Calculated properties

Q: What does DFT (LDA) give for Mo$_{3}$Ag [#10] (-1.5% uniaxial strain along [100])?
A: The lattice constant a is 5.207 Å, the lattice constant b is 4.397 Å, the lattice constant c is 5.474 Å, the density is 10.79 g/cm³, the mean distance to the nearest neighbour is 2.586 Å and the shortest distance from Mo to its first shell of neighbours is 2.492 Å.

When unstrained MgSiO3 (enstatite, Pbca) is measured, the density is 3.21 g/cm³ (theoretical density).
Q: What does DFT (PBE) give for high-temperature clinoenstatite (MgSiO$_{3}$) (+1.5% biaxial strain in the (001) plane)?
A: The lattice constant a is 10.34 Å, the lattice constant b is 8.987 Å, the lattice constant c is 5.358 Å, the density is 2.920 g/cm³, the mean distance to the nearest neighbour is 1.715 Å and the shortest distance from Si to its first shell of neighbours is 1.612 Å.

Task: estimate the DFT (PBEsol) result for SnMgO$_{2}$ [#11].
Answer: lattice constant a 4.980 Å, lattice constant b 3.516 Å, lattice constant c 7.459 Å, density 4.570 g/cm³, mean distance to the nearest neighbour 2.035 Å and β of the conventional cell 103.1 °

Task: estimate the DFT (PBEsol) result for ZnMnTe2 [Pmmm].
Answer: lattice constant a 3.975 Å, lattice constant b 3.995 Å, lattice constant c 5.688 Å, density 6.904 g/cm³ and mean distance to the nearest neighbour 2.818 Å

Q: What does DFT (PBEsol) give for a sheet of CoPd5I2?
A: The lattice constant a is 3.958 Å, the mean distance to the nearest neighbour is 2.677 Å and the height between the outermost atoms is 7.288 Å.

Task: estimate the DFT (PBEsol) result for ordered Al$_{0.5}$Ga$_{1.5}$O$_{3}$ [#8] (-0.75% biaxial strain in the (001) plane).
Answer: lattice constant a 12.06 Å, lattice constant b 2.984 Å, lattice constant c 5.800 Å, density 5.445 g/cm³, mean distance to the nearest neighbour 1.853 Å and shortest distance from O to its first shell of neighbours 1.832 Å

Task: estimate the DFT (PBE) result for HfGeTi$_{2}$O$_{8}$ [#89] (at 15 GPa).
Answer: lattice constant a 4.881 Å, lattice constant c 4.785 Å, density 6.917 g/cm³, mean distance to the nearest neighbour 1.909 Å, shortest distance from Hf to its first shell of neighbours 2.138 Å and longest distance from Hf to its first shell of neighbours 2.138 Å

Task: estimate the PBE+U result for LiNiTaO$_{4}$ [#5].
Answer: lattice constant a 8.902 Å, lattice constant b 8.644 Å, lattice constant c 8.278 Å and β of the conventional cell 90.20 °